Calculated properties

Crystal  Case  Method  Remark  Result
opening of the surface-bound cyclo[BBB] ring into an adsorbed BBB chain on the (110) face of molybdenum  -  harmonic transition-state theory on optB88-vdW//rev-vdW-DF2  the same calculation in rev-vdW-DF2 missed its lab check on barriers  log10 of the forward rate constant in s⁻¹ at 200 °C 12.1; log10 of the forward rate constant in s⁻¹ at 300 °C 12.3; log10 of the forward rate constant in s⁻¹ at 400 °C 12.4; log10(k_rev/s⁻¹) at 300 °C 4.3
reaction cyclo[C(CH3)CH2CH2CHCH]* → MeCpH* + H* on Si-terminated PtSi(011) (axes b < a < c)  MeCpH: 1-methylcyclopentadiene  harmonic transition-state theory on rev-vdW-DF2  this method missed its lab check on barriers  log10 of the forward rate constant in s⁻¹ at 200 °C 4.6; log10 of the forward rate constant in s⁻¹ at 300 °C 6.3; log10 of the forward rate constant in s⁻¹ at 400 °C 7.4; log₁₀(k_−1/s⁻¹), reverse step, per site with θ = 1 for each reacting adsorbate, T = 300 °C 2.0
loss of one N(CH₃)₂ ligand from Al(N(CH₃)₂)3Cl* to form Al(N(CH₃)₂)2Cl* + N(CH₃)₂* on the aluminum/cobalt-terminated CoAl(110) facet  -  harmonic transition-state theory on optB88-vdW//rev-vdW-DF2  the same calculation in rev-vdW-DF2 missed its lab check on barriers; the program warned about an electronic state  log10 of the forward rate constant in s⁻¹ at 200 °C 7.1; log10 of the forward rate constant in s⁻¹ at 300 °C 8.0; log10 of the forward rate constant in s⁻¹ at 400 °C 8.6; log₁₀(k_−1/s⁻¹), reverse step, per site with θ = 1 for each reacting adsorbate, T = 300 °C 0.9
decomposition CH₃CH(OH)CH₂NCH₂* → CH₃CH(O)CH₂NCH₂* + H* over Ni-terminated δ-Ni₂Si(100), indexed with b < a < c  -  harmonic transition-state theory on RPBE//rev-vdW-DF2  -  log10 of the forward rate constant in s⁻¹ at 200 °C 0.6; log10 of the forward rate constant in s⁻¹ at 300 °C 2.5; log10 of the forward rate constant in s⁻¹ at 400 °C 3.9; log₁₀(k_−1/s⁻¹), reverse step, per site with θ = 1 for each reacting adsorbate, T = 300 °C -0.6; reactive sticking coefficient at 300 °C (log10) -9.7
reaction Mo(HN(CH3)2)N* → MoN* + HN(CH3)2* on Mo/N-terminated β-Mo2N(001)  -  harmonic transition-state theory on optB88-vdW//rev-vdW-DF2  the same calculation in rev-vdW-DF2 missed its lab check on barriers; the program warned about an electronic state  log10 of the forward rate constant in s⁻¹ at 200 °C 1.9; log10 of the forward rate constant in s⁻¹ at 300 °C 3.9; log10 of the forward rate constant in s⁻¹ at 400 °C 5.3
the reaction SiF* → F* + Si* on Si-terminated NiSi2(111)  -  harmonic transition-state theory on r2SCAN+rVV10//rev-vdW-DF2  the same calculation in rev-vdW-DF2 missed its lab check on barriers  log10 of the forward rate constant in s⁻¹ at 200 °C 6.8; log10 of the forward rate constant in s⁻¹ at 300 °C 7.8; log10 of the forward rate constant in s⁻¹ at 400 °C 8.5; log₁₀(k_−1/s⁻¹), reverse step, per site with θ = 1 for each reacting adsorbate, T = 300 °C 2.4
decomposition SiF₃I* → SiF₃* + I* over Si-terminated IrSi(011), indexed with b < a < c  -  harmonic transition-state theory on r2SCAN+rVV10//rev-vdW-DF2  the same calculation in rev-vdW-DF2 missed its lab check on barriers  log10 of the forward rate constant in s⁻¹ at 200 °C 8.0; log10 of the forward rate constant in s⁻¹ at 300 °C 8.8; log10 of the forward rate constant in s⁻¹ at 400 °C 9.3; log₁₀(k_−1/s⁻¹), reverse step, per site with θ = 1 for each reacting adsorbate, T = 300 °C -7.6; reactive sticking coefficient at 300 °C (log10) -3.3
elementary step Ru(OH)F₄* + H* → RuF₄* + H₂O* on Ru(0001)  -  harmonic transition-state theory on optB88-vdW//rev-vdW-DF2  the same calculation in rev-vdW-DF2 missed its lab check on barriers; the saddle is only one stage's, and another may be higher; DFT didn't follow the whole path  200 °C forward rate constant per site at unit coverages, log10(k/s⁻¹) 1.2; 300 °C forward rate constant per site at unit coverages, log10(k/s⁻¹) 3.4; 400 °C forward rate constant per site at unit coverages, log10(k/s⁻¹) 5.0; log₁₀(k_−1/s⁻¹), reverse step, per site with θ = 1 for each reacting adsorbate, T = 300 °C 4.5
B–F bond scission of BF* to B* + F* over W(110)  -  harmonic transition-state theory on r2SCAN+rVV10//rev-vdW-DF2  the same calculation in rev-vdW-DF2 missed its lab check on barriers  log10 of the forward rate constant in s⁻¹ at 200 °C -2.2; log10 of the forward rate constant in s⁻¹ at 300 °C 0.4; log10 of the forward rate constant in s⁻¹ at 400 °C 2.2; log₁₀(k_−1/s⁻¹), reverse step, per site with θ = 1 for each reacting adsorbate, T = 300 °C 3.0
dissociation of adsorbed AlH(CH₃)₂Cl into adsorbed Al(CH₃)₂Cl and H on the Al/Sc-terminated Al₃Sc(111) surface  -  harmonic transition-state theory on RPBE//rev-vdW-DF2  -  log10 of the forward rate constant in s⁻¹ at 200 °C 11.5; log10 of the forward rate constant in s⁻¹ at 300 °C 11.7; log10 of the forward rate constant in s⁻¹ at 400 °C 11.8; log₁₀(k_−1/s⁻¹), reverse step, per site with θ = 1 for each reacting adsorbate, T = 300 °C 9.5
hydrogen transfer from adsorbed SiH₂OCH(CH₂N(CH₃)₂)(CH₃) to the Cu(111) surface leaving adsorbed SiHOCH(CH₂N(CH₃)₂)(CH₃)  -  harmonic transition-state theory on rev-vdW-DF2  this method missed its lab check on barriers  log10 of the forward rate constant in s⁻¹ at 200 °C 11.9; log10 of the forward rate constant in s⁻¹ at 300 °C 12.2; log10 of the forward rate constant in s⁻¹ at 400 °C 12.3; log₁₀(k_−1/s⁻¹), reverse step, per site with θ = 1 for each reacting adsorbate, T = 300 °C 11.4
reaction cyclo[CH2CH2CH2CH2CHCH]* → cyclo[CH2CH2CH2CHCHCH]* + H* on Al-terminated γ-TiAl(110)  -  harmonic transition-state theory on RPBE//rev-vdW-DF2  the reactant is unbound in this method, so this means little  log10 of the forward rate constant in s⁻¹ at 200 °C -1.4; log10 of the forward rate constant in s⁻¹ at 300 °C 1.0; log10 of the forward rate constant in s⁻¹ at 400 °C 2.7
C₂H₂* → CHC* + H* on the Si-terminated Mo₅Si₃(110) surface  -  harmonic transition-state theory on rev-vdW-DF2  this method missed its lab check on barriers  log10 of the forward rate constant in s⁻¹ at 200 °C -2.2; log10 of the forward rate constant in s⁻¹ at 300 °C 0.6; log10 of the forward rate constant in s⁻¹ at 400 °C 2.5; log₁₀(k_−1/s⁻¹), reverse step, per site with θ = 1 for each reacting adsorbate, T = 300 °C 2.6; reactive sticking coefficient at 300 °C (log10) 0.0
the reaction SiH* → H* + Si* on Rh(111)  -  harmonic transition-state theory on rev-vdW-DF2  this method missed its lab check on barriers; the saddle is mainly another motion than the bond's breaking  log10 of the forward rate constant in s⁻¹ at 200 °C 7.4; log10 of the forward rate constant in s⁻¹ at 300 °C 8.4; log10 of the forward rate constant in s⁻¹ at 400 °C 9.1; log₁₀(k_−1/s⁻¹), reverse step, per site with θ = 1 for each reacting adsorbate, T = 300 °C 6.8
formation of BH* and hfac* from BHOC(CF₃)(CHC(CF₃)(O))* on the (211) facet of Ir  hfac: hexafluoroacetylacetonate  harmonic transition-state theory on r2SCAN+rVV10//rev-vdW-DF2  the same calculation in rev-vdW-DF2 missed its lab check on barriers  log10 of the forward rate constant in s⁻¹ at 200 °C 3.4; log10 of the forward rate constant in s⁻¹ at 300 °C 5.1; log10 of the forward rate constant in s⁻¹ at 400 °C 6.3; log₁₀(k_−1/s⁻¹), reverse step, per site with θ = 1 for each reacting adsorbate, T = 300 °C 0.6
AlClI₂* → AlI₂* + Cl* on the Al-terminated Al₃Ti(110) surface  -  harmonic transition-state theory on RPBE//rev-vdW-DF2  -  log10 of the forward rate constant in s⁻¹ at 200 °C 11.0; log10 of the forward rate constant in s⁻¹ at 300 °C 11.3; log10 of the forward rate constant in s⁻¹ at 400 °C 11.5; log₁₀(k_−1/s⁻¹), reverse step, per site with θ = 1 for each reacting adsorbate, T = 300 °C 11.2; reactive sticking coefficient at 300 °C (log10) 0.0
SiO_ads → O_ads + Si_ads on tetragonal-phase MoSi₂(112), Si-terminated  -  harmonic transition-state theory on r2SCAN+rVV10//rev-vdW-DF2  the same calculation in rev-vdW-DF2 missed its lab check on barriers; the surface itself rearranges  log10 of the forward rate constant in s⁻¹ at 200 °C 2.2; log10 of the forward rate constant in s⁻¹ at 300 °C 4.1; log10 of the forward rate constant in s⁻¹ at 400 °C 5.3
elementary step Al(CH₃)₂Cl₂* + Rh(PF₃)₂* → Rh(CH₃)(PF₃)₂* + Al(CH₃)Cl₂* on Al/Rh-terminated RhAl(110)  -  harmonic transition-state theory on rev-vdW-DF2  this method missed its lab check on barriers  200 °C forward rate constant per site at unit coverages, log10(k/s⁻¹) -3.4; 300 °C forward rate constant per site at unit coverages, log10(k/s⁻¹) -0.6; 400 °C forward rate constant per site at unit coverages, log10(k/s⁻¹) 1.3; log₁₀(k_−1/s⁻¹), reverse step, per site with θ = 1 for each reacting adsorbate, T = 300 °C 0.7
decomposition of surface-bound CH₂OH to surface-bound CH₂ and OH on silicon-terminated CoSi₂(111)  -  harmonic transition-state theory on r2SCAN+rVV10//rev-vdW-DF2  the same calculation in rev-vdW-DF2 missed its lab check on barriers  log10 of the forward rate constant in s⁻¹ at 200 °C 10.2; log10 of the forward rate constant in s⁻¹ at 300 °C 10.6; log10 of the forward rate constant in s⁻¹ at 400 °C 10.8; log₁₀(k_−1/s⁻¹), reverse step, per site with θ = 1 for each reacting adsorbate, T = 300 °C -1.1
I dissociation step SiIN(C(CH₃)(NCH(CH₃)₂))(CH(CH₃)₂)(ad) → SiN(C(CH₃)(NCH(CH₃)₂))(CH(CH₃)₂)(ad) + I(ad) on the Ni/Si-terminated NiSi(111) slab  -  harmonic transition-state theory on rev-vdW-DF2  this method missed its lab check on barriers; the surface itself rearranges; the saddle has no imaginary mode on a rigid slab  log10 of the forward rate constant in s⁻¹ at 200 °C 12.0; log10 of the forward rate constant in s⁻¹ at 300 °C 12.3; log10 of the forward rate constant in s⁻¹ at 400 °C 12.4
loss of the CH₃C(O)CC(CH₃)O ligand from Ru(CH₃C(O)CC(CH₃)O)* to give Ru* + CH₃C(O)CC(CH₃)O* on the Al termination of RuAl(100)  -  harmonic transition-state theory on r2SCAN+rVV10//rev-vdW-DF2  the same calculation in rev-vdW-DF2 missed its lab check on barriers  log10 of the forward rate constant in s⁻¹ at 200 °C 3.9; log10 of the forward rate constant in s⁻¹ at 300 °C 5.5; log10 of the forward rate constant in s⁻¹ at 400 °C 6.6; log₁₀(k_−1/s⁻¹), reverse step, per site with θ = 1 for each reacting adsorbate, T = 300 °C 3.1
CH₃O* → CH₃* + O* on the Al-terminated θ-CuAl₂(001) surface  -  harmonic transition-state theory on optB88-vdW//rev-vdW-DF2  the same calculation in rev-vdW-DF2 missed its lab check on barriers  log10 of the forward rate constant in s⁻¹ at 200 °C 3.7; log10 of the forward rate constant in s⁻¹ at 300 °C 5.5; log10 of the forward rate constant in s⁻¹ at 400 °C 6.8; log₁₀(k_−1/s⁻¹), reverse step, per site with θ = 1 for each reacting adsorbate, T = 300 °C -9.3
*CH₃CH(CH₃)O → *CH₃CHCH₃ + *O on C54-TiSi₂(111) (Si-terminated)  -  harmonic transition-state theory on RPBE//rev-vdW-DF2  -  log10 of the forward rate constant in s⁻¹ at 200 °C 1.3; log10 of the forward rate constant in s⁻¹ at 300 °C 3.5; log10 of the forward rate constant in s⁻¹ at 400 °C 5.0; log₁₀(k_−1/s⁻¹), reverse step, per site with θ = 1 for each reacting adsorbate, T = 300 °C -2.1
the reaction Ta(CH3CH(CH2)CH3)F4* + H* → TaF4* + CH3CH(CH3)CH3* on Al-terminated Al3Ta(110)  -  harmonic transition-state theory on r2SCAN+rVV10//rev-vdW-DF2  the same calculation in rev-vdW-DF2 missed its lab check on barriers; a lower minimum lies just before the saddle  200 °C forward rate constant per site at unit coverages, log10(k/s⁻¹) 9.4; 300 °C forward rate constant per site at unit coverages, log10(k/s⁻¹) 10.1; 400 °C forward rate constant per site at unit coverages, log10(k/s⁻¹) 10.6
elementary step SiHF₂* → SiHF* + F* on the Si-terminated (011) surface of MnP-type RhSi (axes b < a < c)  -  harmonic transition-state theory on r2SCAN+rVV10//rev-vdW-DF2  the same calculation in rev-vdW-DF2 missed its lab check on barriers  log10 of the forward rate constant in s⁻¹ at 200 °C 9.7; log10 of the forward rate constant in s⁻¹ at 300 °C 10.2; log10 of the forward rate constant in s⁻¹ at 400 °C 10.6; log₁₀(k_−1/s⁻¹), reverse step, per site with θ = 1 for each reacting adsorbate, T = 300 °C 8.7
reaction IrCp(CO)* → Ir(Cp)* + CO* on Al/Ir-terminated IrAl(110)  -  harmonic transition-state theory on RPBE//rev-vdW-DF2  -  log10 of the forward rate constant in s⁻¹ at 200 °C 11.7; log10 of the forward rate constant in s⁻¹ at 300 °C 11.9; log10 of the forward rate constant in s⁻¹ at 400 °C 12.0; log₁₀(k_−1/s⁻¹), reverse step, per site with θ = 1 for each reacting adsorbate, T = 300 °C 6.6